compound	system	method	remark	ΔQ relative to W self-diffusion (ΔEm − Eb, vacancy mechanism, Eb > 0 for attraction) [eV]
Mo on W's site in amorphous Ni55W45	mean over sites	PBEsol on r2SCAN geometries	the same calculation in r2SCAN missed its lab check; a learned potential made the glass; only 1 site gave a value; sites were chosen for an easy hop of the host's atom	-0.03
Zr at an W site in a-W2N	mean of the per-site values	r2SCAN	not checked against measurements; a learned potential made the glass; some hops end in hardly any well; some hops differ from the host atom's; sites were chosen for an easy hop of the host's atom	-1.70
Ta at an W site in a-W4N	mean of the per-site values	r2SCAN	not checked against measurements; a learned potential made the glass; only 1 site gave a value; sites were chosen for an easy hop of the host's atom	-0.79
Ag at an W site in a-WN	mean of the per-site values	r2SCAN	not checked against measurements; a learned potential made the glass; some hops differ from the host atom's; only 2 sites gave a value; sites were chosen for an easy hop of the host's atom	-1.08